Simulation summary

crystal & symmetry & case & functional & remark & result \\
\hline
Sc₃RuIr₂Al₃ & #189 & under uniaxial strain of -3.6% in the [0001] direction & DFT-HSE06 & - & density of states within about 0.2 eV of the Fermi level 0.609 states/eV per atom \\
Nb₂S₅ & #62 & - & DFT-PBEsol & doubtful & hole mass (harmonic mean over directions) 1.332 m_e \\
AgNiIn2 & P3m1 & at 16 GPa & DFT-r2SCAN & - & volume 17 Å³/atom \\
Ag₄AlGa₃Te₈ & #5 & - & DFT-PBEsol & - & energy of formation -0.2 eV/atom \\
Sr2Nb2O7 & Cmc21 & -1.5% biaxial strain in the (001) plane & PET-OMAD-S (machine-learned potential) & - & energy relative to the unstrained cell 3.454 meV/atom; mean in-plane stress, positive in tension -2.591 GPa \\
InAl3P3Sb & Pmm2 & - & MS2 & - & mean electron mass 0.31 m_e \\
RbRhS₂ & #166 & - & HLE17 & - & mean electron mass 0.52 m_e \\
Ba₂Rh₂Zn & #166 & -0.8% isotropic strain within the (101̄0) plane & DFT-PBEsol & - & volume 32 Å³/atom \\